Formula; Space group; System; Method; Result
Cs₃Mg₂Cl₇(001) surface; I4/mmm, No. 139; -; r²SCAN+rVV10; ionization energy 6.01 eV
Sr₂Ti₃Ta₄O₁₈; P2₁/c, No. 14; F at the O position; the study of a defect in HSE06 (on r²SCAN's structures); "dopant donor level below the conduction-band bottom, by HSE06 0.52 eV; defect's deepest level by HSE06, from the nearer band edge 0.52 eV"